Simulation summary

N12 predicts that Ti2TaW5 (P42/mmc, no. 131) has a ΔE_f of 0.00 eV atom⁻¹. LDA predicts that HfPdCo (I4mm, no. 107) (remark: doubtful: it includes the strain energy of another functional's geometry) has a ΔE_f of -0.35 eV atom⁻¹.